Computed values

Within PET-MAD-S 1.6+D3(BJ) (machine-learned potential), Hg3Cd2S5 (R3m) is found to have a ΔE_f of -0.5 eV/atom.
MoCrP2 (P-6m2) (P-6m2-ordered, unlike-pair fraction 19%) was studied in HSEsol (remark: doubtful: it includes the strain energy of another functional's geometry), where its energy measured from that of the P-6m2 ordering with an unlike-pair fraction of 12% equals -1.601 meV atom⁻¹.
CoGdC2 (Cc) was studied in r²SCAN (remark: without LO-TO splitting), where its highest Γ-point phonon frequency equals 1315 cm^-1.
Within r²SCAN, Ni2RuTiGe2 (P4mm) is found to have a DOS near E_F (about ±0.2 eV) of 1.023 states/eV per atom, a polycrystalline shear modulus in the Voigt-Reuss-Hill approximation of 19.39 GPa, a Young's modulus (Voigt–Reuss–Hill average) of 56.25 GPa, a C11 of 197.7 GPa, a C12 of 193.0 GPa and a C13 of 169.6 GPa.
BAl3P3As (P3m1) was studied in r²SCAN, where its direction-averaged hole mass m_h (harmonic mean) equals 0.352 m_e, its polycrystalline shear modulus in the Voigt-Reuss-Hill approximation equals 52.31 GPa, its Young's modulus (Voigt–Reuss–Hill average) equals 132.2 GPa, its C11 equals 157.9 GPa and its C12 equals 58.12 GPa.
Within r²SCAN, MnAg2I6 (Fm-3m) is found to have a ΔE_f of -0.2 eV/atom.
Within PET-MAD-S 1.6+D3(BJ) (machine-learned potential), IrSF (P3m1) is found to have a ΔE_f of -1.0 eV/atom.
Within r2SCAN+D3(BJ), Mo3WS7Te (P3m1) is found to have a cell volume per atom of 19 Å3/atom.
Within GGA-PBEsol, AlCo5 (P4/mmm) (remark: doubtful: the cell is unstable against strain in DFT) is found to have a C11 of 205.9 GPa, a C12 of 239.3 GPa, a C13 of 186.0 GPa, a C33 of 259.1 GPa and a C44 of 155.3 GPa.
C3HClTe3 (P21/c) was studied in GW (G0W0 from HSE06), where its calculated minimum direct band gap equals 2.108 eV.
CuSnAgIn (Pmm2) was studied in r²SCAN, where its DOS near E_F (about ±0.2 eV) equals 0.321 states/eV per atom.
FePt6Ag (I4/mmm) was studied in r²SCAN (remark: doubtful: it includes the strain energy of another functional's geometry), where its ΔE_f equals -0.1 eV/atom.